{"formula": "orthorhombic ScZr3Ni2", "sg": "Pmc2_1", "xc": "r2SCAN meta-GGA", "colour CIELAB (L*)": 77, "colour CIELAB (a*)": 3, "colour CIELAB (b*)": 3, "colour CIELAB (C*)": 4}
{"formula": "Ta3Mo2Au", "sg": "P4/mmm", "xc": "r2SCAN meta-GGA", "volume [Å³/atom]": 17.1}
{"formula": "hexagonal RuV3S6", "sg": "P6_322", "xc": "r2SCAN meta-GGA", "quadrupole coupling size (S) [MHz]": 6.72, "highest NQR line (S) [MHz]": 3.43}
{"formula": "orthorhombic YMg7Ag5", "sg": "Imm2", "xc": "r2SCAN meta-GGA", "nearest neighbours (Ag–Ag) [Å]": 2.77, "nearest neighbours (Mg–Ag) [Å]": 2.79, "nearest neighbours (Y–Mg) [Å]": 3.24}
{"formula": "orthorhombic WCrB", "sg": "Pnma", "xc": "r2SCAN meta-GGA", "volume [Å³/atom]": 10.7}
{"formula": "CsKCoCl4", "sg": "P21/m", "xc": "r2SCAN+U+rVV10", "volume [Å³/atom]": 29.4}
{"formula": "trigonal Ba3CuFe2O9", "sg": "P-3m1", "xc": "HSE06 hybrid DFT", "calculated band gap [eV]": 0.00}
{"formula": "C16H13NO3S2", "sg": "P21", "xc": "r2SCAN+rVV10", "hole mass (along b) [m_e]": 1.8}
{"formula": "orthorhombic C6H4F3N", "sg": "P2_12_12_1", "xc": "r2SCAN+rVV10", "electrons per atom (filled shells, F 2p)": 5.3, "band centre from the valence band top (filled shells, F 2p) [eV]": -6.57}
{"formula": "hexagonal Mg4RuPtSi2", "sg": "P-6m2", "xc": "r2SCAN meta-GGA", "states at the Fermi level per eV per atom of its element (Ru 4d)": 0.45, "states at the Fermi level per eV per atom of its element (Pt 5d)": 0.088, "states at the Fermi level per eV per atom of its element (Si 3p)": 0.26}
{"formula": "monoclinic Ge2SbSe3", "sg": "P2_1/m", "xc": "r2SCAN+rVV10", "field gradient Vzz (Sb) [×10²¹ V/m²]": -34.9, "field gradient's asymmetry (Sb)": 0.26, "quadrupole coupling size (Sb) [MHz]": 458, "highest NQR line (Sb) [MHz]": 136}
{"formula": "orthorhombic Cs2LiCrS4", "sg": "Fddd", "xc": "HSE06 hybrid DFT", "calculated band gap [eV]": 1.17}